Simulation summary

Q: What does HSE06 give for a Mo atom occupying an Al lattice site (Mo(Al)) in α-Al2O3 in No. 167 (charge -1, spin 1, about C3 symmetry, nucleus: O with 3 Al at 1.80 to 1.93 Å and 1 Mo at 2.10 Å, 2.1 Å from the atom with the most spin, mean of 3 alike)?
A: The principal ¹⁷O hyperfine value (smallest in size) is -0.43 MHz, the principal ¹⁷O hyperfine value (middle in size) is -2.77 MHz, the principal ¹⁷O hyperfine value (largest in size) is 3.48 MHz and the core-polarization part of the isotropic ¹⁷O hyperfine coupling is 1.49 MHz.

Task: estimate the HSE06 result for Mo on Zr's site in monoclinic ZrO2 in P21/c (charge -1, spin 3/2, about C1 symmetry, nucleus: O with 3 Zr at 2.14 to 2.25 Å and 1 Mo at 2.16 Å, 2.16 Å from the atom with the most spin).
Answer: principal ¹⁷O hyperfine value (smallest in size) 0.27 MHz, principal ¹⁷O hyperfine value (middle in size) 0.43 MHz, principal ¹⁷O hyperfine value (largest in size) 3.58 MHz and core-polarization part of the isotropic ¹⁷O hyperfine coupling 0.79 MHz

Q: What does HSE06 give for the N–La complex (N(O)–La(Hf)) in m-HfO2 (charge -1, spin 1/2, on the O site with 4 Hf at a mean 2.20 Å, about C1 symmetry, nucleus: O with 2 Hf at 1.97 to 2.05 Å and 1 La at 2.23 Å, 4.45 Å from the atom with the most spin) (remark: this charge is never the stable one)?
A: The principal ¹⁷O hyperfine value (smallest in size) is -5.26 MHz, the principal ¹⁷O hyperfine value (middle in size) is -5.39 MHz, the principal ¹⁷O hyperfine value (largest in size) is -14.2 MHz and the core-polarization part of the isotropic ¹⁷O hyperfine coupling is 2.34 MHz.

Q: What does HSE06 give for the N–Mg complex (N(O)–Mg(Hf)) in HfZrO4 in No. 7 (polar orthorhombic phase, Hf and Zr in alternate (001) planes, charge +2, spin 1/2, on the O site with 2 Hf and 1 Zr at a mean 2.11 Å, about C1 symmetry, nucleus: O with 1 N at 1.36 Å, 2 Zr at 2.25 to 2.40 Å and 1 Mg at 2.33 Å, 1.36 Å from the atom with the most spin)?
A: The principal ¹⁷O hyperfine value (smallest in size) is 5.38 MHz, the principal ¹⁷O hyperfine value (middle in size) is 7.57 MHz, the principal ¹⁷O hyperfine value (largest in size) is -66.2 MHz and the core-polarization part of the isotropic ¹⁷O hyperfine coupling is 17.6 MHz.

Task: estimate the HSE06 result for the Li–Mg complex (Li(i)–Mg(Si)) in alpha-quartz SiO2 in No. 154 (charge 0, spin 1/2, about C1 symmetry, nucleus: O with 2 Si at 1.59 to 1.63 Å, 2.53 Å from the atom with the most spin).
Answer: principal ¹⁷O hyperfine value (smallest in size) 6.67 MHz, principal ¹⁷O hyperfine value (middle in size) 6.85 MHz, principal ¹⁷O hyperfine value (largest in size) -18.7 MHz and core-polarization part of the isotropic ¹⁷O hyperfine coupling 6.80 MHz

Q: What does HSE06 give for a Sb atom occupying a Hf lattice site (Sb(Hf)) in HfSiO4 in No. 141 (charge -2, spin 1/2, about D2d symmetry, nucleus: O with 1 Si at 1.61 Å and 1 Hf at 2.03 Å, 2.64 Å from the atom with the most spin, mean of 4 alike) (remark: this charge is never the stable one)?
A: The principal ¹⁷O hyperfine value (smallest in size) is -84.2 MHz, the principal ¹⁷O hyperfine value (middle in size) is -84.3 MHz, the principal ¹⁷O hyperfine value (largest in size) is -110 MHz and the core-polarization part of the isotropic ¹⁷O hyperfine coupling is 5.37 MHz.